Calculated properties

Within r2SCAN+rVV10, C6H18Cl4P2Si [P21/c, #14] (P = 1 GPa) (remark: doubtful) is found to have an electron effective mass m* of 2.40 m_0.
C3H3N7O3 [P-1, #2] ((100) in-plane biaxial strain of -1.6%) was studied in rVV10 (remark: doubtful), where its electron effective mass m* equals 9.33 m_0.
CS2 [Cmce, #64] (P = 0.5 GPa) was studied in rVV10, where its electron effective mass m* equals 0.81 m_0.
Within rVV10, C2Cl16Si6 [P-1, #2] (P = 3 GPa) is found to have an electron effective mass m* of 0.96 m_0.
AgMgRbTe2 [Cmme, #67] was studied in DFT-PBEsol (remark: doubtful), where its electron effective mass m* equals 0.31 m_0.
Pb2MgZnS4 [Pm] was studied in DFT-r2SCAN, where its electron effective mass m* equals 0.60 m_0.
MgScInSiO6 [R3] was studied in DFT-r2SCAN, where its electron effective mass m* equals 0.44 m_0.
ordered ZnSiP1.5Sb0.5 [C2, #5] (same cell size and shape as Zn2Si2P3As) was studied in DFT-HSE06, where its electron effective mass m* equals 0.30 m_0.